First-principles data

Compound; Symmetry; System; Method; Result
Ag3Ba2S6U; #12; -; r2SCAN+rVV10; "band center ε_5f − E_VBM of occupied U states -0.93 eV; S 3p PDOS per atom integrated over occupied states 4.9; band center ε_3p − E_VBM of occupied S states -2.51 eV"
iron distannide; #225; Sn-119 Moessbauer spectrometry; r²SCAN; "chemical isomer shift of tin relative to SnO2 or CaSnO3 2.01 mm/s; quadrupole splitting (QS) at the Sn site -0.06 mm/s; principal EFG component Vzz at the Sn site 0.68 ×10²¹ V/m²; asymmetry parameter η of the Sn EFG tensor 0.00"
CsHO7Si3; #19; -; r²SCAN; electron effective mass m* 0.49 mₑ
MgPd2; #139; -; r²SCAN; electronic DOS at the Fermi energy 0.30 per eV per atom
AgAlCu; #107; -; r²SCAN; volume 14 A^3/atom
VSe2; C2/m; -; r2SCAN+rVV10; mean interband ε″ (800–2500 nm) 14
In8IrO8; #225; -; r²SCAN; "local magnetic moment on Ir -0.05 μB; local magnetic moment on O 0.05 μB"
In3La2Te6Y; #12; -; r2SCAN+rVV10; "hole effective mass mh* normal to the (001) plane 0.17 mₑ; m*h,a 0.23 mₑ; b-axis hole effective mass 0.23 mₑ"
P6Ra3Si4; #11; -; r2SCAN+rVV10; "E_above_hull 0.0 meV/atom; E_coh 4.27 eV atom⁻¹; mass per unit volume 4.96 g/cm³; E_form (SOC) -0.763 eV atom⁻¹"
AgPdSn; #129; -; r²SCAN; "NN Pd–Sn separation 2.77 angstrom; nearest-neighbour Ag–Ag distance 2.83 angstrom"
Ag2FPd; #123; -; r²SCAN; "R(450 nm) 37 %; R(550 nm) 44 %; R(633 nm) 43 %; R(650 nm) 44 %"
Sr2PtTiO6; I4/m; -; r²SCAN; electron effective mass m* 0.42 mₑ
AlIn3Sr3; #12; -; r²SCAN; volume 32 A^3/atom
C10H8Cl3NOS; #2; -; r2SCAN+rVV10; formation energy -0.1 eV atom⁻¹
TeY8; #189; -; r²SCAN; magnetization M 0.0 μB/atom
CaTa4S8; P63/mmc; -; r²SCAN; "mean Bader atomic volume of calcium 14.2 Å³; mean Bader atomic volume of tantalum 13.0 Å³; mean Bader atomic volume of sulfur 26.0 Å³"